Ge2Pt2Si (space group Cm) was studied in BEEF-vdW, where its N(E) within ~0.2 eV of EF equals 0.336 states/eV per atom.
AsLaPt (space group P63/mmc) was studied in r2SCAN (remark: doubtful), where its N(E) within ~0.2 eV of EF equals 0.269 states/eV per atom.
Within r2SCAN, AuBa2FeN (space group P4/mmm) is found to have a N(E) within ~0.2 eV of EF of 0.562 states/eV per atom, a spin polarization near the Fermi level of -26.67 % and a highest spin moment of any atom of 2.603 Bohr magnetons.
Within HSE06, PtTeSe (space group P3m1) is found to have a N(E) within ~0.2 eV of EF of 0.206 states/eV per atom and a Fermi velocity averaged over the Fermi surface of 4.531 10⁵ m/s.
Within MS-B86bl, NbW3 (space group Immm) (at a pressure of 8 GPa) is found to have a N(E) within ~0.2 eV of EF of 0.375 states/eV per atom and a Fermi velocity averaged over the Fermi surface of 8.143 10⁵ m/s.
Mo3SSe3Te2 (space group P3m1) (with the lattice vectors of Zr3SSe3Te2) was studied in r²SCAN+SOC (remark: doubtful: the run may have ended in a false, metastable or unconverged electronic or spin state), where its N(E) within ~0.2 eV of EF equals 0.789 states/eV per atom, its highest spin moment of any atom equals 0.196 Bohr magnetons and its maximum absolute local orbital moment equals 0.028 Bohr magnetons.
Within mTASK, CsF6HgRb (space group P3m1) (remark: doubtful: the average over energy may be far from the value at the Fermi level itself, and can even change the other way) is found to have a N(E) within ~0.2 eV of EF of 1.135 states/eV per atom.
Al3BaCu (space group I4mm) was studied in r²SCAN+SOC, where its N(E) within ~0.2 eV of EF equals 0.419 states/eV per atom.
Within r2SCAN, CuGeSc (space group P-62m) is found to have a N(E) within ~0.2 eV of EF of 0.152 states/eV per atom.
Co6TaTi (space group P4/mmm) was studied in r2SCAN (remark: doubtful: the average over energy may be far from the value at the Fermi level itself, and can even change the other way), where its N(E) within ~0.2 eV of EF equals 0.796 states/eV per atom.
Within rVV10, AuTi2 (space group I4/mmm) is found to have a N(E) within ~0.2 eV of EF of 0.564 states/eV per atom and a Fermi velocity averaged over the Fermi surface of 3.460 10⁵ m/s.
AgLiZn2 (space group Fm-3m) was studied in HISS, where its N(E) within ~0.2 eV of EF equals 0.225 states/eV per atom and its Fermi velocity averaged over the Fermi surface equals 14.44 10⁵ m/s.